First-principles data

## amorphous SiO₂ film surface with an areal OH density of 4.1/nm², reaction [C5H12O2Si]H* + RuO4 → [C5H12O2Si]ORuO2(OH)* at a full inhibitor layer of trimethoxy(propyl)silane (bound by Si(nPr)(OMe)3 + H* → SiC5H13O2* + CH4O; 2.8 per nm²), 1.45 nm² cell, gas at 10 Pa
transition-state theory on optB88-vdW//r2SCAN+rVV10 results
remark: not checked against measurements; an unconfirmed saddle; one patch of a glass that a learned potential made; the slab has a lower form; with estimated vibrations
Arrhenius Ea of the reaction from the adsorbed state at 250 °C: 0.75 eV
log10 of the surface reaction rate constant relative to the adsorbed state, k in s⁻¹, T = 250 °C: 5.4
log10 of the backward rate constant (s⁻¹) at 250 °C: 1.0
base-10 logarithm of the per-site forward rate in s⁻¹ at 250 °C, assuming no reverse reaction: -2.6

## bare W(110), reaction C6H9* + H2 → hexyne + H* at a full inhibitor layer of 3-hexyne (bound by hexyne → C6H9* + ½ H2; 3.4 per nm²), 1.48 nm² cell, gas at 10 Pa
transition-state theory on optB88-vdW//r2SCAN+rVV10 results
remark: r2SCAN+rVV10 missed its lab check on layers' densities and losses; a barrierless path may exist; a higher saddle may lie on the way; the saddle may be that of another motion
Arrhenius Ea of the reaction from the adsorbed state at 250 °C: 0.75 eV
log10 of the surface reaction rate constant relative to the adsorbed state, k in s⁻¹, T = 250 °C: 5.9
log10 of the backward rate constant (s⁻¹) at 250 °C: 0.2
log10 of the reactive sticking probability at 250 °C: -21.6